Simulation summary

Task: estimate the r²SCAN+rVV10 result for C$_{12}$H$_{12}$Ag$_2$N$_8$Zn in P$\bar{4}$2$_1$c, no. 114.
Answer: formation enthalpy 0.0 eV atom⁻¹

Q: What does r²SCAN+rVV10 give for SrLaAgSe$_2$S in Cmcm, no. 63?
A: The formation enthalpy is -1.8 eV atom⁻¹.

Q: What does r2SCAN meta-GGA give for GdTaO$_4$ in Cmc2$_1$, no. 36?
A: The formation enthalpy is -3.4 eV atom⁻¹.

Task: estimate the r²SCAN+rVV10 result for Ag$_2$AuSbTe$_4$ in P2/m, no. 10.
Answer: formation enthalpy -0.1 eV atom⁻¹

Task: estimate the r²SCAN+U result for NaCuPd$_2$F$_8$ in C2/m, no. 12.
Answer: formation enthalpy -1.8 eV atom⁻¹

Task: estimate the r2SCAN meta-GGA result for Hf2Ni12Si7 in P-3.
Answer: formation enthalpy -0.6 eV atom⁻¹

Q: What does r2SCAN meta-GGA give for Ba$_2$Au$_3$AlGe$_4$ in P$\bar{4}$m2, no. 115?
A: The formation enthalpy is -0.5 eV atom⁻¹.

Q: What does r2SCAN meta-GGA give for MgPtCuAl in F$\bar{4}$3m, no. 216?
A: The formation enthalpy is -0.6 eV atom⁻¹.

Task: estimate the r²SCAN+U+rVV10 result for VCl$_3$·6H$_2$O in P2$_1$/c, no. 14.
Answer: formation enthalpy -1.2 eV atom⁻¹

Task: estimate the r²SCAN+U+rVV10 result for Co(H$_2$PO$_4$)$_2$·2H$_2$O in P2$_1$/c, no. 14.
Answer: formation enthalpy -1.6 eV atom⁻¹

Task: estimate the r2SCAN meta-GGA result for Hg$_3$SnH$_4$ in P$\bar{1}$, no. 2.
Answer: formation enthalpy 0.1 eV atom⁻¹

Task: estimate the r2SCAN meta-GGA result for Ag$_2$AlAsS$_4$ in P1, no. 1.
Answer: formation enthalpy -0.4 eV atom⁻¹

Task: estimate the r2SCAN meta-GGA result for Li$_6$GeO$_4$Br$_2$ in F$\bar{4}$3m, no. 216.
Answer: formation enthalpy -2.0 eV atom⁻¹

Task: estimate the r²SCAN+rVV10 result for Fr$_2$NaInBr$_6$ in Fm$\bar{3}$m, no. 225.
Answer: formation enthalpy -1.6 eV atom⁻¹

Task: estimate the r²SCAN+rVV10 result for Fr$_2$Pb$_3$I$_8$ in C2/m, no. 12.
Answer: formation enthalpy -1.0 eV atom⁻¹

Q: What does r2SCAN meta-GGA give for SrRh$_2$SnSb in P4/nmm, no. 129?
A: The formation enthalpy is -0.7 eV atom⁻¹.

Q: What does r²SCAN+rVV10 give for C$_{11}$H$_9$BrN$_2$O$_2$ in P$\bar{1}$, no. 2?
A: The formation enthalpy is -0.2 eV atom⁻¹.

Task: estimate the r2SCAN meta-GGA result for Gd$_3$NiAlS$_7$ in P6$_3$, no. 173.
Answer: formation enthalpy -1.8 eV atom⁻¹

Task: estimate the r²SCAN+rVV10 result for La$_5$P$_4$S in I4/mmm, no. 139.
Answer: formation enthalpy -2.0 eV atom⁻¹

Task: estimate the r2SCAN meta-GGA result for Ba$_2$YbCmO$_6$ in Fm$\bar{3}$m, no. 225.
Answer: formation enthalpy -3.0 eV atom⁻¹

Task: estimate the r2SCAN meta-GGA result for V$_2$CrNi$_6$ in C2/m, no. 12.
Answer: formation enthalpy -0.1 eV atom⁻¹

Task: estimate the r²SCAN+rVV10 result for CaLa$_2$Se$_3$ in P$\bar{3}$m1, no. 164.
Answer: formation enthalpy -2.3 eV atom⁻¹

Task: estimate the r2SCAN meta-GGA result for Cu$_2$ZrSn$_2$S$_5$ in C2/m, no. 12.
Answer: formation enthalpy -0.8 eV atom⁻¹

Task: estimate the r2SCAN meta-GGA result for Sc$_6$P$_5$ in C2/m, no. 12.
Answer: formation enthalpy -1.5 eV atom⁻¹

Task: estimate the r²SCAN+rVV10 result for RbTlMgCl6 in P312.
Answer: formation enthalpy -1.7 eV atom⁻¹

Task: estimate the r2SCAN meta-GGA result for Ru$_3$Rh$_5$ in Pmm2, no. 25.
Answer: formation enthalpy 0.0 eV atom⁻¹

Task: estimate the r2SCAN meta-GGA result for Sr3U2PuN6 in C2/m, no. 12.
Answer: formation enthalpy -1.4 eV atom⁻¹

Q: What does r2SCAN meta-GGA give for PdAu in Pmma, no. 51?
A: The formation enthalpy is -0.1 eV atom⁻¹.

Task: estimate the r2SCAN meta-GGA result for Ni2AuTe3 in P-3m1, no. 164.
Answer: formation enthalpy -0.1 eV atom⁻¹

Q: What does r2SCAN meta-GGA give for HfGa3Al2 in Cmmm?
A: The formation enthalpy is -0.2 eV atom⁻¹.

Task: estimate the r²SCAN+rVV10 result for FrIn$_3$I$_8$ in P$\bar{3}$m1, no. 164.
Answer: formation enthalpy -0.7 eV atom⁻¹

Task: estimate the r2SCAN meta-GGA result for Ti$_5$BBi$_3$ in P6$_3$/mcm, no. 193.
Answer: formation enthalpy -0.3 eV atom⁻¹